Computed values

1. orthorhombic BaAg<sub>2</sub>ZrS<sub>4</sub> (I222): r2SCAN density ρ 4.69 g/cm3, energy above the convex hull of competing phases 54 meV/atom, cohesive energy of the solid 4.48 eV atom⁻¹